Simulation summary

Within HSE06 ΔSCF on r²SCAN+rVV10 geometries, a C atom (in a molecule with no bond to the surface; bonded to H and 2 C; one of 4 alike) of intact adsorbed benzotriazole on α-cristobalite SiO2(101) surface with 2.4 OSi(CH3)3 and 2.4 OH groups per nm² (areal coverage of 0.61 per square nanometer) (remark: not checked against measurements; one of several forms of this termination) is found to have a core-level C 1s binding-energy shift (relative to C bonded to H and 2 C in gaseous benzotriazole, a mean over 4 such atoms) of -0.68 eV.